DFT results

[HSE06+BSE] LiAsF6 (space group Fm-3m, cubic), constrained to the LiPF6 lattice: binding energy of the lowest zero-momentum exciton = 3.604 eV, first bright exciton energy E_X = 6.040 eV, refractive index at 589 nm including excitonic effects = 1.441